Calculated properties

Calculations on gallium-doped wurtzite Al0.67Sc0.33N (8.33% of cation sites) (fully relaxed, single Al28Sc16Ga4N48 SQS) with DFT (LDA) yield a static permittivity perpendicular to c (at fixed strain) of 9.95 and a static permittivity along c (at fixed strain) of 13.84.

With DFT-HSE06, we obtain for a nearest-neighbor v_Si–P_Si pair in low quartz (silica) (charge 0, spin 1/2, about C1 symmetry, nucleus: P with 4 O at 1.45 to 1.58 Å, part of the defect, 3.87 Å from the atom with the most spin) (remark: the isotropic part lacks core polarization) a principal ³¹P hyperfine value (smallest in size) of -0.62 MHz, a principal ³¹P hyperfine value (middle in size) of -0.73 MHz and a principal ³¹P hyperfine value (largest in size) of 0.94 MHz.

Calculations on substitutional Cl on the O site in amorphous Ga-Zn-O (Ga:Zn = 2:1) (at an O site with original Ga–O bonds of 1.85 and 2.03 Å and Zn–O bonds of 2.12 and 2.15 Å) with HISS (remark: a learned potential made the glass; not checked against measurements; one site in one model) yield a reaction energy of filling the O vacancy (negative if favourable) (from ½Cl2, charge 0 when empty and +1 when filled, Fermi level at the conduction band minimum) of -1.64 eV and a reaction energy of filling the O vacancy (negative if favourable) (from ½Cl2, charge +2 when empty and +1 when filled, Fermi level at the conduction band minimum) of -2.94 eV.

Calculations on the point defect Ca_Al in corundum (alumina) (charge -1, atom: Al with 6 O at 1.90 to 1.93 Å, 2.9 Å from the defect) with r2SCAN ΔSCF (remark: such values missed their lab check, which had only other elements) yield a core-level Al 2p binding-energy shift (relative to the perfect crystal) of -0.61 eV, an initial-state part of the Al 2p shift (relative to the perfect crystal) of -0.59 eV and a final-state (screening) part of the Al 2p shift (relative to the perfect crystal) of -0.02 eV.

Calculations on gaseous MoCl2(PMe3)2 (name: dichlorobis(trimethylphosphine)molybdenum) with r2SCAN-D4//ωB97X-D3(BJ) (remark: not checked against measurements; a ground state's spin is unsure) yield a vertical ionization energy of 6.49 eV, an adiabatic ionization energy of 5.71 eV, a vertical electron affinity of 0.40 eV, an adiabatic electron affinity of 0.75 eV and an anion vertical detachment energy of 1.04 eV.

Calculations on the reaction Ir(C2H5)F5* → IrF5* + C2H5* on Ir(111) with r2SCAN+rVV10//rev-vdW-DF2 (remark: the same calculation in rev-vdW-DF2 missed its lab check; only an estimate, as no saddle converged) yield an activation barrier from the adsorbed reactant of 1.45 eV.

Calculations on 2H-WS2 (P63/mmc) with N on 2.08% of the S sites (7.7×10²⁰ cm⁻³) (bulk layered crystal, periodic array of neutral dopants, at the undoped r2SCAN+rVV10 lattice, no spin-orbit coupling) with r2SCAN on r2SCAN+rVV10 geometries (remark: not checked against measurements) yield a spectral weight kept by the unfolded band (at the Fermi surface) of 58 %, a share of the band on N (at the Fermi surface) of 11 % and a share of the band on the replaced atom before doping (at the Fermi surface) of 0.7 %.

With PBE0-D3(BJ)//ωB97X-D3(BJ), we obtain for the C2F5⁻ + CF3⁺ ion-pair channel of gas-phase C3F8 under electron impact (parent molecule: octafluoropropane) (remark: not checked against measurements) a thermochemical threshold energy at 0 K of 11.14 eV.